trigonal Rb2GdTbTe4 (P-3m1) was studied in r2SCAN+rVV10, where its m*_DOS (electrons) equals 1.1 m0, its conduction-band effective DOS at 300 K equals 2.8e+19 cm⁻³, its ΔE to next CB (same spin) equals 0.01 eV, its hole effective mass mh* equals 0.64 m0, its hole DOS mass mdh equals 1.7 m0 and its Nv at 300 K equals 5.7e+19 cm⁻³.

C7H2NBr2Cl (P21/m) was studied in r2SCAN+rVV10, where its m*_DOS (electrons) equals 5.9 m0, its conduction-band effective DOS at 300 K equals 3.6e+20 cm⁻³, its energy separation to the next conduction band equals 0.00 eV, its hole effective mass mh* equals 2.3 m0, its hole DOS mass mdh equals 2.6 m0 and its Nv at 300 K equals 1e+20 cm⁻³.

cubic Ba2ScUO6 (Fm-3m) was studied in r2SCAN+U, where its m*_DOS (electrons) equals 10 m0, its conduction-band effective DOS at 300 K equals 8.5e+20 cm⁻³, its ΔE to next CB (same spin) equals 0.00 eV, its hole DOS mass mdh equals 35 m0, its Nv at 300 K equals 5.3e+21 cm⁻³ and its VB1–VB2 splitting in the spin channel of the VBM equals 1.26 eV.

monoclinic NaPdZr2F11 (C2/m) was studied in r2SCAN, where its m*_DOS (electrons) equals 22 m0, its conduction-band effective DOS at 300 K equals 2.6e+21 cm⁻³, its ΔE to next CB (same spin) equals 0.03 eV, its hole DOS mass mdh equals 20 m0, its Nv at 300 K equals 2.3e+21 cm⁻³ and its VB1–VB2 splitting in the spin channel of the VBM equals 0.06 eV.

monoclinic PbSCl (C2/m) was studied in r2SCAN+rVV10, where its m*_DOS (electrons) equals 1.6 m0, its conduction-band effective DOS at 300 K equals 4.9e+19 cm⁻³, its energy separation to the next conduction band equals 0.09 eV, its hole effective mass mh* equals 0.77 m0, its hole DOS mass mdh equals 0.91 m0 and its Nv at 300 K equals 2.2e+19 cm⁻³.

cubic Cs2CdMnCl6 (Fm-3m) was studied in r2SCAN+U+rVV10, where its m*_DOS (electrons) equals 0.34 m0, its conduction-band effective DOS at 300 K equals 5e+18 cm⁻³, its ΔE to next CB (same spin) equals 1.18 eV, its hole effective mass mh* equals 0.72 m0, its hole DOS mass mdh equals 1.6 m0 and its Nv at 300 K equals 4.9e+19 cm⁻³.

triclinic CsTaSiS5 (P-1) was studied in r2SCAN+rVV10, where its m*_DOS (electrons) equals 1.5 m0, its conduction-band effective DOS at 300 K equals 4.6e+19 cm⁻³, its energy separation to the next conduction band equals 0.85 eV, its hole effective mass mh* equals 1.5 m0, its hole DOS mass mdh equals 3.2 m0 and its Nv at 300 K equals 1.5e+20 cm⁻³.

Within r2SCAN, rhombohedral Li3Y3MnS8 (R-3m) is found to have a m*_DOS (electrons) of 0.92 m0, a conduction-band effective DOS at 300 K of 2.2e+19 cm⁻³, a ΔE to next CB (same spin) of 0.33 eV, a hole effective mass mh* of 1.2 m0, a hole DOS mass mdh of 3.4 m0 and a Nv at 300 K of 1.6e+20 cm⁻³.